## single Cl atom adsorbed on a free-standing 2H-WS2 monolayer at +2% biaxial strain
HSE results
remark: such sites, shapes and spins missed their lab check
Cl atom height h relative to the outer atomic plane of the sheet at charge 0: 2.45 Å
QB(Cl) at q = 0: -0.31 e
total magnetic moment (spin only) in charge state -1: 0.0 μ_B
minimum Cl–S distance for defect charge -1: 3.07 Å
Cl atom height h relative to the outer atomic plane of the sheet at charge -1: 2.45 Å
QB(Cl) at q = -1: -0.74 e